First-principles data

Calculations on the dissociation of adsorbed PF3 into adsorbed PF2 and F on Rh(100) with rev-vdW-DF2 yield a d(F–P) at the transition state for the bond being cleaved of 2.28 angstrom, an absolute value of the transition-state imaginary frequency, frozen slab of 192 cm^-1, a Bader charge on the adsorbate in the transition state (net) of -0.36 e and a zero-point energy correction to the forward activation energy of -0.05 eV.